{"formula": "AlN", "case": "Ca atom occupying an Al lattice site neighboring a Ca atom occupying an Al lattice site, charge 0, spin 1, about C1 symmetry, nucleus: Al with 4 N at 1.85 to 1.95 Å, 4.93 Å from the atom with the most spin", "xc": "hybrid DFT (HSE06)", "remark": "the isotropic part lacks core polarization", "isotropic hyperfine parameter a for ²⁷Al [MHz]": -10.2, "²⁷Al dipolar hyperfine coupling b (A∥ = a_iso + 2b) [MHz]": 0.46}